Calculated properties

| formula | case | functional | remark | energy of the transition state relative to the gas-phase reactant [eV] | energy of the transition state less that on the clean surface, both relative to the gas [eV] |
|---|---|---|---|---|---|
| reaction Ru(CH2CHCHCH2)(PhEt)* → Ru(CH2CHCHCH2)* + PhEt* on Ru(0001) precovered with 7.5 O per nm² | 1.59 nm² cell, PhEt: ethylbenzene | r²SCAN+rVV10//rev-vdW-DF2 | the same calculation in rev-vdW-DF2 missed its lab check on clean surfaces' barriers; the saddle is mainly another motion than the bond's breaking | -2.77 | 1.04 |
| the reaction MoOCl3* → MoCl3* + O* on Mo(110) precovered with 10.7 CO per nm² | 1.12 nm² cell | rev-vdW-DF2 | this method missed its lab check on clean surfaces' barriers; the saddle has no imaginary mode on a rigid slab; an earlier saddle may be higher | -1.04 | 3.75 |